Computed values

formula & symmetry & functional & result \\
\hline
K2SnSe3 & P-1 & HSE06 & theoretical direct gap E$_{g}$^dir 2.61 eV \\
Fe$_{3}$InSi$_{2}$(11-20) surface & P6/mmm, No. 191 & r2SCAN & surface energy γ 1.8 J/m² \\
Ni$_{2}$Co(PO$_{4}$)$_{2}$ & P2$_{1}$/c, No. 14 & derived from displacements and Berry phases for the dielectric response (r2SCAN+U) & mean wavenumber of the polar vibrational modes 325 cm-1 \\
Ca$_{2}$ZnGa$_{7}$ & P-4m2, No. 115 & r2SCAN & formation energy per atom -0.4 eV per atom \\